Calculated properties

We ran r2SCAN+rVV10 with HSE06 band edges on a substitutional Li impurity at the Hg site in mercury(II) hydroxide nitrate (space group P2$_{1}$/c) (in equilibrium with the host's decomposition products) and found that its defect formation energy of the +1 charge state for E$_{F}$ at the valence band edge is 1.19 eV, its defect formation energy of the 0 charge state for E$_{F}$ at the valence band edge is 1.34 eV and its defect formation energy of the -1 charge state for E$_{F}$ at the valence band edge is 2.79 eV.
We ran r2SCAN with HSE06 band edges on a substitutional F impurity at the O site in KTP-type potassium germanyl phosphate (Wyckoff 4a (0.23, 0.55, 0.69), at the chemical potential limit that most favors the defect) and found that its formation energy ΔE$_{f}$ with the Fermi level at the center of the bandgap is -0.24 eV.
We ran r²SCAN on C15 YCo$_{2}$(1 1 1) surface (a half-occupied layer of Co termination above Y) and found that its directionally averaged tensile surface stress is 3.1 N/m.
We ran r²SCAN on Ba$_{3}$Al$_{10}$GeO$_{20}$(0 1 0) surface (space group C2/m) (2 O termination above 2 Al, from the bulk band edges) and found that its E$_{vac}$ − E$_{CBM}$ is 2.13 eV.